PET-MAD-S 1.6 (machine-learned potential) gives Nb2V2CN3 in Imm2 ([001] axis strained uniaxially by +3%) an average volume per atom of 10 Å³ per atom.

SCAN predicts that Ba2TiSnO6 in P4/mmm has an average volume per atom of 13 Å³ per atom.

PET-OMat-S (machine-learned potential) gives LaIrSi3 in I4mm (-1% (001) biaxial strain) a lowest optical-branch frequency at the BZ center (negative for an imaginary mode) of 114.5 1/cm.

PBEsol predicts that Ni2TeSe in P-6m2 (in the unit cell of Cu2TeSe) has a D(E) averaged from about 0.2 eV below to about 0.2 eV above E_F of 0.738 states/eV per atom and a Fermi-surface average of v_F of 3.844 10⁵ m/s.

AM05 gives MgCu2TiO4 in P-6m2 (remark: doubtful) a D(E) averaged from about 0.2 eV below to about 0.2 eV above E_F of 0.492 states/eV per atom and a largest local magnetic moment (spin contribution) of 0.010 μ_B.

PBE gives InGa7P5As3 in Cm ([010] axis strained uniaxially by +2%) a maximum first-shell As–neighbour separation r_max of 2.507 angstrom and an average Poisson strain of -0.438 %.

PBE predicts that MgCu3S4 in P4mm (under an applied pressure of 12 GPa) has an a of 6.177 angstrom, a c of 3.212 angstrom, a ρ of 4.651 g/cm^3, an average nearest-neighbor distance of 2.308 angstrom, a minimum first-shell coordination distance d_min of S of 2.260 angstrom and a maximum first-shell S–neighbour separation r_max of 2.267 angstrom.

PBEsol predicts that KAgAlF5 in Pmmm has an a of 3.651 angstrom, a cell parameter along the b axis of 5.521 angstrom, a c of 5.964 angstrom, a ρ of 3.715 g/cm^3, an average nearest-neighbor distance of 2.038 angstrom and a minimum first-shell coordination distance d_min of K of 2.806 angstrom.